r2SCAN+rVV10 predicts that a 4-layer stack of H-MoTe2 in AbA CaC AcA CaC stacking (stacking sequence read from the bottom up, capital letters denote anions) (remark: not checked against measurements) has a projected weight of the lowest-energy conduction band state on layer 1 from the bottom of 7 %, a projected weight of the lowest-energy conduction band state on layer 2 from the bottom of 33 %, a projected weight of the lowest-energy conduction band state on layer 3 from the bottom of 42 % and a projected weight of the lowest-energy conduction band state on layer 4 from the bottom of 18 %.
B3LYP-D4/C-PCM with no outer waters gives aqueous [Ru(C2H5O7P2)(OH)(H2O)3]⁻ (octahedral, doublet, ligand bound by 2 phosphoryl O, protonated at alcohol O and phosphoryl O; ligand, in any protonation state: 1-hydroxyethane-1,1-diphosphonate) a bond length r(O-H) at the H bearing the most positive charge of 0.972 Å, a zero-point energy of 492.2 kJ/mol and a coordination number of Ru of 6.
rev-vdW-DF2//r2SCAN+rVV10 predicts that the etch reaction CuCl2(s) + 2 CH4(g) → Cu(CH3)2(g) + 2 HCl(g) of CuCl2 (bulk) in C2/m (remark: only r2SCAN+rVV10 has a lab check's verdict) has an overall reaction energy per removed atom of 4.47 eV.
vdW-DF2 predicts that Zr(NEtMe)4 adsorbed on bare Pt(111) (molecularly adsorbed at 0.60 per nm²) has a shortest bond from adsorbate Zr to surface Pt of 2.94 Å.